Ta5Ga3 in I4/mcm, No. 140, (110)-plane biaxial strain: -0.8% by GGA-PBEsol => average volume per atom 16.3 Å³ per atom